Se4 Ta1 Ti1 in P$\bar{3}$m1, No. 164 by rev-vdW-DF2 => density of states N(E) averaged over approximately E$_F$ ± 0.2 eV 0.480 states/eV per atom
B2 LaP by GGA-PBEsol => density of states N(E) averaged over approximately E$_F$ ± 0.2 eV 0.455 states/eV per atom, average Fermi velocity 3.701 10⁵ m/s
BaSrPt2Zn3 in Cm by HSEsol => density of states N(E) averaged over approximately E$_F$ ± 0.2 eV 0.361 states/eV per atom
ordered MnCo$_2$Si$_{0.5}$Ge$_{0.5}$ in P4/mmm, No. 123, -2% biaxial strain in the (001) plane by r²SCAN => density of states N(E) averaged over approximately E$_F$ ± 0.2 eV 0.281 states/eV per atom, near-E$_F$ spin polarization 94.41 %, maximum atom-resolved spin moment 3.274 μ_B, strain energy E$_s$ 8.838 meV/atom, mean biaxial stress (tension positive) -6.472 GPa